First-principles data

| crystal | space group | system | theory | result |
|---|---|---|---|---|
| Mg2CdZnO4 | Cmmm, No. 65 | F-on-O substitution (next to 2 Cd, 2 Mg and 2 Zn), under -2% of biaxial strain in the (110) plane, 25% F | GGA-PBEsol | cell parameter a 6.116 Å; lattice parameter b 6.942 Å; cell length c 4.314 Å; average of the 6 shortest interatomic distances from the doping site 2.266 Å; per-atom volume change ΔV/V0 8.788 % |
| TiSn3Se8 | P-3m1, No. 164 | neutral vacant Se site (site 1 of 4), 36-atom cell, from the pure elements | PBE+D3(BJ) | defect formation energy 1.3 eV |